DFT results

DFT-r2SCAN gives Rb3Y2CrO6 in C2/m (remark: the magnetic order is undecided) a largest atomic moment of 2.53 μB, a magnetisation of 0.19 T and a lead of parallel spins over the best other order of 0.0 meV per magnetic atom.

DFT-r2SCAN gives KAu2In in Cmcm a volume of 24.7 Å³ per atom.

DFT-HSE06 gives EuTiNb2N4 in P-3m1 a density of 8.17 g/cm³.

DFT-r2SCAN predicts that defect pyrochlore TlTaO3 has a density of 9.50 g/cm³, an energy above competing phases of -56 meV/atom and a cohesive energy of 6.19 eV/atom.